Simulation summary

formula & system & functional & remark & result \\
\hline
amorphous Si$_{3}$N$_{4}$ surface with 4.3 NH$_{2}$ nm⁻² and 4.3 NH nm⁻² & reaction N-H* + Hf(NMe2)4 → N-Hf(NMe2)3* + HNMe2 (Hf(NMe2)4 = tetrakis(dimethylamido)hafnium) at a full inhibitor layer of dichlorodimethylsilane (bound by SiMe2Cl2 + H* → SiC2H6Cl* + HCl; 2.6 per nm²), less one molecule per cell,, 1.16 nm² supercell & HSE06-D3(BJ)//r2SCAN+rVV10 & not checked against measurements; its edge-sharing tetrahedra may be unusually reactive; one patch of a glass that a learned potential made; the slab has a lower form & energy of the transition state with respect to the separated reactants 0.10 eV; activation energy from the adsorbed state 1.07 eV; change in transition-state energy on inhibition, inhibited minus uninhibited, most favourable site on each surface 1.03 eV; energy change of reaction from isolated reactants to adsorbed products -1.08 eV; reaction energy to the fully separated products, referenced to the separated reactants -0.76 eV \\
gaseous Al(vinyl)Cl2 & name: dichloro(vinyl)aluminium & CCSD(T)//ωB97X-D3(BJ) & not checked against measurements & ionization energy without geometry relaxation 10.93 eV; adiabatic ionization energy 9.94 eV; adiabatic electron affinity EA_ad 0.87 eV; vertical electron detachment energy of the anion 1.97 eV \\
gaseous C2F5Br & name: bromopentafluoroethane & ωB97M-V//ωB97X-D3(BJ) & - & Br 4p contribution to the orbital from which the electron is removed in vertical ionisation 94 %; F 2p contribution to the orbital from which the electron is removed in vertical ionisation 4 %; r.m.s. radius of the orbital that loses an electron on vertical ionisation 1.3 Å \\
SiO$_{2}$(0001) (α-quartz, 9.7 geminal SiOH/nm²) & etch step (*O)Si(OH)3 + HF(g) → *OH + SiF(OH)3(g) (HF breaking the last Si-O back bond; once the site has reacted with 1 H2O), 1.44 nm² surface cell & RPBE//r2SCAN+rVV10 & not checked against measurements & adsorption energy E$_{ads}$ before reaction (negative = exothermic) -0.08 eV; E$_{rxn}$ (non-interacting products minus non-interacting reactants) -0.58 eV; ΔE (separated reactants → adsorbed products) -0.98 eV; energy required to desorb the volatile reaction product 0.40 eV \\